CuAu-I ordered GaInAs2 (P-4m2), H at an interstitial site, In and Ga in alternate (001) planes (the real alloy is mostly random), charge +1, atom: As with 1 H at 1.54 Å, 1 Ga at 2.48 Å and 2 In at 2.64 Å, 1.5 Å from the defect; r²SCAN; ground-state partial charge on arsenic from Bader analysis -0.26 e; As Bader charge variation ΔQ with respect to the perfect lattice 0.43 e
zinc-blende AlAs (F-43m), vacancy of Al, charge -3; r²SCAN; q_Bader(As) averaged over 4 atoms 2.2 Å from the defect center -1.79 e; q_Bader(Al) averaged over 12 atoms 3.9 Å from the defect center 1.96 e
ZB GaAs, O replacing As neighboring H at an interstitial site, charge +2; r²SCAN; q_Bader(As) averaged over 4 atoms 4.0 Å from the defect center -0.66 e; q_Bader(Ga) averaged over 2 atoms 4.0 Å from the defect center 0.67 e; q_Bader(As) averaged over 2 atoms 4.3 Å from the defect center -0.65 e; Bader charge on a single As atom at 4.8 Å from the defect centre -0.65 e
diamond-cubic Ge (Fd-3m), As on Ge's site next to As on Ge's site, at the measured lattice, charge 0, atom: As with 3 Ge at 2.42 Å, part of the defect; r²SCAN; ground-state partial charge on arsenic from Bader analysis -0.40 e
α-quartz SiO2, As replacing Si neighboring S replacing O, charge +1, atom: As with 3 O at 1.69 to 1.70 Å and 1 S at 2.10 Å, part of the defect; r²SCAN; ground-state partial charge on arsenic from Bader analysis 2.37 e
monoclinic ZrO2 (P21/c), As replacing O, charge +1, on the O site with 3 Zr at 2.05 to 2.16 Å, atom: As with 2 O at 1.97 to 2.48 Å and 4 Zr at 2.54 to 2.79 Å, part of the defect; r²SCAN; ground-state partial charge on arsenic from Bader analysis -0.29 e
c-In2O3, As replacing O, charge +1, atom: As with 1 O at 1.88 Å and 3 In at 2.40 to 2.58 Å, part of the defect; r²SCAN; ground-state partial charge on arsenic from Bader analysis -0.15 e
monoclinic HfO2, As replacing O, charge +1, on the O site with 3 Hf at 2.04 to 2.14 Å, atom: As with 2 O at 1.98 to 2.49 Å and 3 Hf at 2.50 to 2.61 Å, part of the defect; r²SCAN; ground-state partial charge on arsenic from Bader analysis -0.34 e
gallium nitride (GaN) (P63mc), arsenic on a gallium site at an I2-type (0001) stacking fault, charge 0; r²SCAN; Bader charge on As at the site closest to the fault plane 1.33 e; dNN(As), site closest to fault plane 1.944 Å; arsenic Bader net charge away from the fault (bulk-like site) 1.35 e; As nearest-neighbour distance far from the fault plane 1.945 Å; relaxation volume at a bulk-like site far from the fault plane 6.3 Å3
indium nitride (InN) (P63mc), arsenic on the indium site at the (10-10) inversion domain boundary (IDB*), charge 0; r²SCAN; Bader charge on As at the site closest to the fault plane 2.11 e; dNN(As), site closest to fault plane 1.853 Å; arsenic Bader net charge away from the fault (bulk-like site) 2.11 e; As nearest-neighbour distance far from the fault plane 1.859 Å; relaxation volume at a bulk-like site far from the fault plane -4.0 Å3
indium phosphide (InP) (F-43m), As replacing P at the coherent twin interface with (111) twin plane, a rotation twin, charge 0; r2SCAN (VASP); Bader charge on As at the site closest to the fault plane -0.7 e; closest arsenic–indium contact at the position nearest the plane of the fault 2.629 Å; off-center displacement of As at the site closest to the fault plane 0.00 Å; arsenic Bader net charge away from the fault (bulk-like site) -0.7 e; smallest arsenic–indium separation well away from the fault 2.630 Å; distance of the As atom from its ideal site in the bulk-like region far from the fault 0.00 Å
Al (Fm-3m), brittle cleavage along a (111) sheet of As solutes occupying Al lattice sites, 3.63 As per nm² or 1 per 4 primitive cells of the plane, neutral cell, cut between atomic planes 2.30 Å apart, with As on the relaxed surface after cleaving; r²SCAN; net Bader charge of arsenic -1.81 e; nearest As–Al separation 2.488 Å; z(As) − z(topmost host atom) 0.53 Å